Ti3Ta3Al2C4 (P3m1) by r²SCAN -> unit-cell parameter a 3.101 Å, length of lattice vector c 18.71 Å